Relaxed structures from a DFT study of tricarbonyl(1,3-cyclohexadiene)ruthenium adsorbed on W(110), with half a layer of O in threefold hollows (2×1)

They can include metastable forms and reference structures, such as a clean host or a free molecule. Learned potentials proposed many of the starting structures, and made any amorphous part.

A slab (C9H8O11RuW64), relaxed in r2SCAN+rVV10 with the first 32 atoms held:
93
Lattice="10.9511 0 0 -3.6504 10.3248 0 0 0 29" pbc="T T F"
W 0.913 1.291 5
W 3.65 1.291 5
W 6.388 1.291 5
W 9.126 1.291 5
W 0 3.872 5
W 2.738 3.872 5
W 5.476 3.872 5
W 8.213 3.872 5
W -0.913 6.453 5
W 1.825 6.453 5
W 4.563 6.453 5
W 7.301 6.453 5
W -1.825 9.034 5
W 0.913 9.034 5
W 3.65 9.034 5
W 6.388 9.034 5
W 0 0 7.235
W 2.738 0 7.235
W 5.476 0 7.235
W 8.213 0 7.235
W -0.913 2.581 7.235
W 1.825 2.581 7.235
W 4.563 2.581 7.235
W 7.301 2.581 7.235
W -1.825 5.162 7.235
W 0.913 5.162 7.235
W 3.65 5.162 7.235
W 6.388 5.162 7.235
W -2.738 7.744 7.235
W 0 7.744 7.235
W 2.738 7.744 7.235
W 5.476 7.744 7.235
W 0.908 1.293 9.511
W 3.634 1.301 9.456
W 6.366 1.302 9.501
W 9.12 1.296 9.473
W -0.007 3.88 9.485
W 2.733 3.882 9.497
W 5.464 3.907 9.501
W 8.203 3.883 9.451
W -0.917 6.459 9.491
W 1.82 6.459 9.454
W 4.559 6.477 9.491
W 7.284 6.472 9.452
W -1.844 9.032 9.476
W 0.895 9.045 9.467
W 3.634 9.045 9.481
W 6.374 9.058 9.459
W 9.02 5.214 11.647
W 2.658 7.822 11.649
W 8.145 7.838 11.644
W 10.888 0.039 11.709
W 5.422 0.114 11.701
W 1.763 2.532 11.727
W 4.446 2.643 11.743
W 7.252 2.623 11.657
W 9.907 2.646 11.721
W 0.885 5.14 11.698
W 6.391 5.155 11.696
W 0.043 7.71 11.704
W 5.482 7.723 11.692
W -0.852 10.292 11.71
W 4.565 10.309 11.729
W 3.514 5.25 11.751
O -0.52 6.066 12.828
O 6.845 0.943 12.867
O 9.523 1.039 12.879
O 5.996 3.537 12.901
O 0.402 3.563 12.875
O 5.098 6.144 12.879
O -1.345 8.558 12.853
O 4.078 8.642 12.864
C 1.534 0.67 13.256
C 3.309 3.489 13.294
O 3.092 4.644 13.783
O -3.054 10.321 13.769
Ru 3.045 1.667 14.178
H 1.161 9.673 14.475
H 5.909 1.655 14.604
C 4.403 0.136 15.1
C 5.024 1.422 15.177
C 1.648 2.426 15.21
H -1.093 9.461 15.525
C 3.159 0.01 15.755
O 0.809 2.859 15.848
H 4.66 3.421 15.841
C 4.328 2.392 15.929
C 2.965 0.63 17.119
C 3.668 1.996 17.229
H 1.899 0.722 17.332
H 2.968 2.771 17.546
H -0.286 10.258 17.864
H 4.453 1.965 17.993
